Simulation summary

Q: What does HSE06 give for a Sb_Be center in wurtzite-derived beryllium silicon nitride (sublattice concentration 1/8)?
A: The calculated width of the largest electronic gap close to EF is 2.274 eV, the calculated HOMO-LUMO gap is 0.776 eV and the total spin magnetic moment of the cell is 1 μB.

Q: What does LDA give for a Sr_K center in KIn2ClBr2 (space group I4/mmm) (sublattice concentration 1/5)?
A: The calculated width of the largest electronic gap close to EF is 1.711 eV and the calculated HOMO-LUMO gap is 0.000 eV.

Task: estimate the LDA result for Cu substituting for Ag (6-fold site) in Ag2S (space group Cmcm) (1 in 16).
Answer: calculated width of the largest electronic gap close to EF 0.485 eV and calculated HOMO-LUMO gap 0.485 eV
In experiments on undoped Ag2S (monoclinic, P21/c), the band gap is 1.0 eV.

Q: What does HSE06 give for Cd5ZnTe6 (space group I222)?
A: The calculated width of the largest electronic gap close to EF is 1.030 eV and the calculated HOMO-LUMO gap is 1.030 eV.

Task: estimate the HSE06 result for a neutral Cd vacancy in Cs2CaCd2S4 (space group C2/m) (36-atom cell).
Answer: calculated width of the largest electronic gap close to EF 2.307 eV, calculated HOMO-LUMO gap 0.000 eV and highest spin moment of any atom 0.752 μB

Q: What does HSE12s give for La2FeSnO6 (space group R-3) (remark: not the ground state; doubtful)?
A: The calculated width of the largest electronic gap close to EF is 3.426 eV.

Q: What does HSE06+D3(BJ) give for Br substituting for S in BSF (space group Amm2) (1 in 8) (remark: doubtful: a missing or small moment may come from starting with too little spin, or none)?
A: The calculated width of the largest electronic gap close to EF is 3.456 eV, the total spin magnetic moment of the cell is 0.001 μB and the highest spin moment of any atom is 0.002 μB.

Q: What does DD-r²SCANH give for a neutral Cl vacancy in Rb5H3Cl2 (space group C2/m) (30-atom cell)?
A: The calculated width of the largest electronic gap close to EF is 2.786 eV, the calculated HOMO-LUMO gap is 2.300 eV, the total spin magnetic moment of the cell is 1 μB and the highest spin moment of any atom is 0.014 μB.

Task: estimate the TPSSh result for a Se_Si center in chalcopyrite cadmium silicon arsenide (sublattice concentration 1/10).
Answer: calculated width of the largest electronic gap close to EF 1.031 eV and calculated HOMO-LUMO gap 1.031 eV
In the lab, undoped CdSiAs2 (chalcopyrite, I-42d) shows a band gap of 1.6 eV (298 K).

Task: estimate the PBEsol result for a Si_As center (site 1 of 2) in InGa5P3As3 (space group Pmm2) (sublattice concentration 1/6).
Answer: calculated width of the largest electronic gap close to EF 0.550 eV and calculated HOMO-LUMO gap 0.000 eV

Q: What does HSE06 give for MgCd3Hg2Te6 (space group P1)?
A: The calculated width of the largest electronic gap close to EF is 0.964 eV and the calculated HOMO-LUMO gap is 0.964 eV.

Q: What does HSEsol give for AcCN2F (space group P21/m)?
A: The calculated width of the largest electronic gap close to EF is 4.628 eV and the calculated HOMO-LUMO gap is 4.628 eV.

Q: What does HSE06 give for YSc2AlN4 (space group C2/m)?
A: The calculated width of the largest electronic gap close to EF is 1.388 eV and the calculated HOMO-LUMO gap is 1.388 eV.

Q: What does HSE06 give for a Cs_K center in cubic potassium hexafluoromanganate (sublattice concentration 1/8)?
A: The calculated width of the largest electronic gap close to EF is 5.802 eV, the calculated HOMO-LUMO gap is 5.802 eV, the total spin magnetic moment of the cell is 12 μB and the highest spin moment of any atom is 2.655 μB.

Q: What does r²SCAN give for a H_O center (5-fold site) in calcium metagermanate perovskite (space group Pnma) (4.17% H doping)?
A: The calculated width of the largest electronic gap close to EF is 2.886 eV and the calculated HOMO-LUMO gap is 0.000 eV.

Task: estimate the TPSS result for a Si_S center in tetragonal platinum monosulfide (sublattice concentration 1/16) (remark: doubtful: the moment doesn't fit the electron count, so bands are partly filled on this k-mesh).
Answer: calculated width of the largest electronic gap close to EF 0.319 eV and calculated HOMO-LUMO gap 0.000 eV
When undoped PtS (P42/mmc) is measured, the band gap is 0.64 eV (thermal gap).